SiH2(NHtBu)2 adsorbed on bare anatase TiO2(101), undissociated, 0.52 molecules/nm²
functional: HSE06-D3//r2SCAN+rVV10
remark: not checked against measurements; at best metastable, as a reacted form is lower in r2SCAN+rVV10
E_slab+ads − E_slab − E_ads,free: -1.74 eV

the reaction W(N(CH3)2)* → W(CH3NCH2)* + H* on Si-terminated tetragonal WSi2(112)
functional: harmonic transition-state theory on r2SCAN+rVV10//rev-vdW-DF2
remark: the same calculation in rev-vdW-DF2 missed its lab check on barriers; the barrier may be too low, as DFT didn't follow the whole path
log10(kf/s⁻¹) at 200 °C: 4.2
log10(kf/s⁻¹) at 300 °C: 5.7
log10(kf/s⁻¹) at 400 °C: 6.7
common logarithm of the rate constant of the back reaction in s⁻¹ per site, at 300 °C and unit coverages: 4.3

monoclinic hafnium(IV) oxide (P2₁/c, No. 14), hydrogen at an interstitial site (Hᵢ), charge 0, spin 1/2, about C1 symmetry, nucleus: O with 3 Hf at 2.05 to 2.14 Å and 1 H at 2.18 Å, 2.18 Å from the atom with the most spin
functional: DD-PBE0 on HSE06 geometries
remark: this charge is never the stable one
¹⁷O hyperfine coupling (Axx + Ayy + Azz)/3: -17.0 MHz
¹⁷O axial hyperfine parameter b with A∥ = a + 2b: -4.82 MHz
¹⁷O CQ: -0.66 MHz
net spin within the atom's Voronoi cell: 0.027 electrons

near-interface Si dangling bond with one Ge and two Si back-bonds at SiO₂-covered Si₀.₇₅Ge₀.₂₅(110) strained to Si, 0.8 Å into the Si0.75Ge0.25 from interface 2, total charge 0, reaction: Si• + H2 → Si-H + H
functional: HSE06 + transition-state theory with a kT/h prefactor
remark: one path at one site in one model; the released atom ends up bonded, not free; this method missed its lab check
log₁₀ of the forward reaction rate (s⁻¹) including zero-point energy at 125 °C: 1.6
log₁₀ of the forward reaction rate (s⁻¹) including zero-point energy at 400 °C: 6.5
log10 k_−1 (k_−1 in s⁻¹, reverse step, ZPE-corrected) at 125 °C: 10.3
log10 k_−1 (k_−1 in s⁻¹, reverse step, ZPE-corrected) at 400 °C: 11.6

amorphous In-Zn mixed oxide with a molar In-to-Zn ratio of 1:3, O atom (neighbours Zn at 1.84 Å (which has 3 O), Zn at 2.01 Å (4 O), Zn at 2.08 Å (4 O), Zn at 2.35 Å (5 O); 3.54 Å from the defect) at an O vacancy (charge +2; the missing O was bonded to 1 In and 3 Zn; nearest metals In at 2.1 Å, Zn at 2.3 Å, Zn at 2.7 Å, Zn at 3.1 Å and Zn at 3.2 Å)
functional: HSE06 ΔSCF on r2SCAN geometries
remark: not checked against measurements; a learned potential made the glass; without the cell's charged background, about 0.2 eV higher per unit of positive charge
XPS chemical shift ΔEb of the O 1s level relative to its mean in the defect-free film: 0.12 eV

nitrogen substituting for oxygen together with added fluorine near the amorphous Al₂O₃/amorphous InGaZnO₄ interface, 0.2 Å deep in a-InGaZnO₄, measured from interface 1
functional: r²SCAN
remark: one site in one model; includes a wider rearrangement of the stack; not checked against measurements
binding energy Eb referenced to an isolated F atom, positive for a bound state, with the defect charge unchanged at +2: 3.82 eV
binding energy Eb referenced to an isolated F atom, positive for a bound state, with the defect charge unchanged at +1: 3.91 eV

F-atom loss on electron ionization of gaseous GaF(OH)₂ (products: Ga(OH)₂⁺ + F + 2 e⁻)
functional: r2SCAN-D4//ωB97X-D3(BJ)
remark: not checked against measurements
thermochemical threshold Eth(0 K): 13.14 eV

P42/nmc tetragonal Hf₀.₅Zr₀.₅O₂ containing 6.25% cerium on the metal sites, polar-phase (111) in-plane lattice, ε∥ = -2%, this phase in its lowest-energy epitaxial orientation, single quasirandom Hf₁₅Zr₁₅Ce₂O₆₄ supercell
functional: r2SCAN+rVV10
remark: not checked against measurements; the tetragonal cell is distorted, and is tetragonal only on average
average ion-clamped dielectric constant ε∞: 4.93

amorphous SiOCN with 11 at.% H (Si₄₀O₄₀N₁₈C₁₀H₁₄ model), reaction Si-O + HF → Si-F + H-O of one molecule with one Si-O bond, mean of representative bonds, n = 3
functional: rev-vdW-DF2 on r2SCAN+rVV10 geometries
remark: the same calculation in r2SCAN+rVV10 missed its lab check on reaction energies; the glass is a bond-switching model; at some sites the attacked bond doesn't fully break
ΔE_rxn (vs. free molecule + empty glass, negative = favourable): 0.55 eV

gas-phase dissociative electron attachment e⁻ + Si(NMe2)2(OEt) → Si(NMe2)2 + OEt⁻
functional: r2SCAN-D4//ωB97X-D3(BJ)
remark: not checked against measurements
thermochemical threshold Eth(0 K): 1.43 eV

amorphous mixed oxide of indium, gallium and zinc in the atomic proportions 1:3:2, O atom (bonded to 1 In and 2 Ga at 1.85 to 2.13 Å), defect-free, melt-quenched sample 3
functional: r2SCAN with semicore states
remark: such values missed their lab check; a learned potential made the glass
¹⁷O quadrupole coupling constant (C_Q): 4.92 MHz

gaseous SiCl3(NH3), name: amminetrichlorosilicon
functional: ωB97M-V//ωB97X-D3(BJ)
remark: not checked against measurements
vertical ionization energy: 7.78 eV
first adiabatic ionization energy: 5.23 eV
vertical electron affinity (VEA): 1.29 eV
adiabatic electron affinity (anion is a weakly bound complex of fragments): 2.95 eV
vertical detachment energy (VDE) of the anion as a loosely bound fragment complex: 4.07 eV

surface dissociation step CH₂NH* + * → CHNH* + H* on Al/Rh-terminated RhAl(110)
functional: r2SCAN+rVV10//rev-vdW-DF2
remark: not checked against measurements
ΔrE for separately adsorbed species: -0.38 eV

an extra La atom in organosilicate glass (SiCOH) with two methyl groups to three Si, charge 0, mean over cells' lowest sites
functional: HSE06 on r2SCAN geometries
remark: not checked against measurements; the glass is a bond-switching model
insertion energy relative to an isolated La atom: -2.65 eV

amorphous In-Ga-Zn oxide (In:Ga:Zn = 10:1:1), In atom (bonded to 6 O; 3.98 Å from the defect) at interstitial H (charge -1; as H on metal; nearest metals In at 1.9 Å, In at 1.9 Å, In at 2.4 Å, Zn at 2.7 Å and In at 3.0 Å)
functional: LAK on r2SCAN geometries
remark: such values missed their lab check, which had only other elements; a learned potential made the glass; usually not the lowest form at this charge; the sign means little, as η is near 1
quadrupole coupling constant C_Q of ¹¹⁵In: -112 MHz

PbZrO3 (Pbam), P on Zr's site
functional: HSE
remark: the host's gap is unsure; this method missed its lab check
trap level Et − Ev (+1/-1): 3.31 eV
trap depth Ec − Et (+1/-1): 0.58 eV